crystal, space group, case, method, result
Cu2O2Sr, I4_1/amd, +1.5% axial strain in the [110] direction, DFT (LDA), hole mass (harmonic mean over directions) 0.769 m_e
Ca2Ga3MgPd4, P-4m2, -, DFT-r2SCAN, density 6.473 g/cm³; mean distance to the nearest neighbour 2.666 Å; lattice constant a 4.102 Å; lattice constant c 11.27 Å; mean distance from the Pd site to its first shell of neighbours 2.571 Å